Simulation summary

Si self-diffusion along the Σ5 (001) twist grain boundary in diamond-cubic Si, charge state q = 0 / PBEsol (remark: not checked against measurements) / vacancy formation energy E_v^f (Si) 1.51 eV / SIA formation energy of Si 1.95 eV